Simulation summary

SevenNet-l3i5 (machine-learned potential) gives CsWBr6 in R-3m (+4.5% biaxial strain in the (0001) plane) an elastic strain energy of 2.888 meV per atom and a direction-averaged in-plane stress σ_ip (positive for tension) of 0.222 GPa. TASK predicts that ZnSiN2 in R-3m (+1% uniaxial strain along [0001]) has a computed E_g of 3.71 eV. PBEsol predicts that BaCdO₂ in R3̄m has a low-frequency dielectric constant of 28.2. r2SCAN predicts that Ag₂HgGeS₂Te₂ in C2 (uniaxially strained by -4.5% along [010]) has a frequency of the lowest Γ-point optical mode (negative values denote imaginary frequencies) of 23.45 cm⁻¹. HSE12 predicts that AgGaSe2 in P-4m2 (+2.4% uniaxial strain along [110]) has a computed lowest direct band-gap energy E_dir of 1.196 eV. Measurements on unstrained AgGaSe2 (I-42d) find a band gap of 1.8 eV. HSE12s gives MgNiTh₂N₄ in Pmm2 (remark: doubtful) a computed lowest direct band-gap energy E_dir of 1.736 eV. optB88-vdW predicts that RuSi in P2₁/c has a volume per atom of 13.5 Å³ per atom. PBEsol gives La₂ZnTiO₆ in R3̄ a frequency of the lowest Γ-point optical mode (negative values denote imaginary frequencies) of -50.20 cm⁻¹, an average high-frequency dielectric constant of 5.716, a direction-averaged n(0) of 2.391 and a signed birefringence (n_ε − n_ω) of -0.083. r2SCAN gives MgCd2HgS4 in P3m1 a hole effective mass m_h* harmonically averaged over directions of 0.380 mₑ. mBEEF gives SrLa in P4/nmm a computed E_g of 0.00 eV. r2SCAN predicts that Sr₂RuAlO₆ in Fm3̄m (+1.5% (001) biaxial strain) (remark: not the ground state) has a maximum site-projected spin moment of 1.705 μB, an elastic strain energy of 5.306 meV per atom and a direction-averaged in-plane stress σ_ip (positive for tension) of 4.812 GPa. r2SCAN gives CaMo2O5 in P21/m (+3% biaxial strain in the (100) plane) a volume per atom of 13.3 Å³ per atom. HSE06 gives MgCu4Al in F-43m a formation energy from the elements of -0.13 eV/atom. r2SCAN+SOC gives Hf₂Mo₂C₃N in Pmmm (remark: doubtful: it includes the strain energy of another functional's geometry) a formation energy from the elements of -0.66 eV/atom. r2SCAN predicts that Zn₄Cu₂Ga in I4/mmm has a formation energy from the elements of 0.04 eV/atom. LDA predicts that Ir₂B in P6₃/mmc has a volume per atom of 11.5 Å³ per atom.